Calculated properties

Within HISS, Ir<sub>2</sub>Ni [P-3m1, no. 164] (under uniaxial strain of -2% in the [11-20] direction) is found to have an average volume per atom of 13.2 Å³/atom.
Within DFT-PBEsol, Ti<sub>6</sub>Sn<sub>2</sub>O [Fm-3m, no. 225] is found to have an average volume per atom of 15.6 Å³/atom.